First-principles data

TASK gives extra O atom at an interstitial site near the amorphous Al2O3/amorphous In3GaZn2O8 interface (1.4 Å into the amorphous Al2O3 from interface 2, bonded to 1 Al + 2 O at charge +2, bonded to 3 Al + 1 In at charge -2) (remark: one site in one model; shallow levels aren't counted; includes a wider rearrangement of the stack) a lowest-formation-energy charge state with the Fermi level at the valence band edge of amorphous In3GaZn2O8 of 0.00 e and a stable charge state with the Fermi level at the conduction band minimum of a-In3GaZn2O8 of -2 e.